{"compound": "SnGeSb₄Te₈", "system": "freestanding sheet, in-plane strain: +4%, biaxial", "method": "LDA", "E(ε) − E(0) [meV atom⁻¹]": 23.88, "average in-plane stress (tensile positive) [N/m]": 3.921}
{"compound": "MgSc₂C₂", "space_group": "P6̄m2", "system": "(0001)-plane biaxial strain: -0.5%", "method": "PBE", "E(ε) − E(0) [meV atom⁻¹]": 0.684, "average of the two in-plane principal stresses (tension taken as positive) [GPa]": -1.208}
{"compound": "Ba₃SrTa₂O₉", "space_group": "P3̄m1", "system": "(0001)-plane biaxial strain: -3%", "method": "MACE-MPA-0 (machine-learned potential)", "E(ε) − E(0) [meV atom⁻¹]": 17.87, "average of the two in-plane principal stresses (tension taken as positive) [GPa]": -6.272}
{"compound": "LaLuO₃", "space_group": "C2/m", "system": "+0.75% axial strain in the [010] direction", "method": "PBE", "E(ε) − E(0) [meV atom⁻¹]": 0.196, "uniaxial stress σ (positive in tension) [GPa]": 0.675}
{"compound": "Fe₃Co", "space_group": "Cmmm", "system": "-3% axial strain in the [010] direction", "method": "PBE", "remark": "doubtful", "E(ε) − E(0) [meV atom⁻¹]": 7.936}
{"compound": "HfAg₅Sn₂", "space_group": "Pmm2", "system": "(100)-plane biaxial strain: +1%", "method": "PET-OMat-S (machine-learned potential)", "E(ε) − E(0) [meV atom⁻¹]": 1.519, "average of the two in-plane principal stresses (tension taken as positive) [GPa]": 1.206}
{"compound": "Ni₉GaAl₂", "space_group": "P4/mmm", "system": "+1% axial strain in the [100] direction", "method": "SevenNet-l3i5 (machine-learned potential)", "E(ε) − E(0) [meV atom⁻¹]": 0.411, "uniaxial stress σ (positive in tension) [GPa]": 1.177}
{"compound": "Nb₂Cr₂CN", "space_group": "P4mm", "system": "uniaxial strain ∥ [100]: -4.5%, transverse dimensions constant", "method": "PET-OMat-S (machine-learned potential)", "E(ε) − E(0) [meV atom⁻¹]": 33.96, "uniaxial stress σ (positive in tension) [GPa]": -22.44}